Calculated properties

DFT (r2SCAN) gives monoclinic MoNiAs2 [P2_1/m] a ΔH_f of -0.3 eV atom⁻¹.
DFT (r2SCAN) predicts that monoclinic Th2O(PO4)2 [C2/m] has a ΔH_f of -3.3 eV atom⁻¹.
DFT-PBE gives hexagonal LaPtGe [P6_3/mmc] a ΔH_f of -1.1 eV atom⁻¹.
DFT-PBE gives PrRhIn [P-62m] (no spin) a ΔH_f of -0.7 eV atom⁻¹.
DFT (r2SCAN) predicts that monoclinic Na3Au2O4F [C2/m] has a ΔH_f of -1.3 eV atom⁻¹.
DFT (r2SCAN) predicts that Lu2Ni14As3 [R-3m] has a ΔH_f of -0.3 eV atom⁻¹.
DFT (r2SCAN) gives Th3Ru4Os2P6 [I4/mmm] a ΔH_f of -1.0 eV atom⁻¹.
HSEsol gives wurtzite AgI a ΔH_f of -0.4 eV atom⁻¹. When it is measured, the formation enthalpy is -62 kJ/mol (hexagonal, 298 K).
DFT (r2SCAN) predicts that orthorhombic TiCuAl [Imma] has a ΔH_f of -0.4 eV atom⁻¹.
r2SCAN+U predicts that triclinic Mn4NF5 [P1] has a ΔH_f of -2.2 eV atom⁻¹.
r2SCAN+rVV10 predicts that hexagonal AcI3 [P6_3/m] has a ΔH_f of -1.8 eV atom⁻¹.
DFT-PBE predicts that vacancy-ordered double perovskite K2TeI6 [P2_1/c] has a ΔH_f of -0.8 eV atom⁻¹.
DFT-PBE gives TiO2 [Pmmn] a ΔH_f of -3.0 eV atom⁻¹. When TiO2 (rutile, P42/mnm) is measured, the formation enthalpy is -912 kJ/mol (298 K).
r2SCAN+rVV10 gives tetragonal AgInSnSe4 [I-4] a ΔH_f of -0.5 eV atom⁻¹.
DFT (r2SCAN) predicts that cubic HoAg2In [Fm-3m] has a ΔH_f of -0.4 eV atom⁻¹.
DFT (r2SCAN) predicts that MnNiSb [P63/mmc] has a ΔH_f of -0.1 eV atom⁻¹.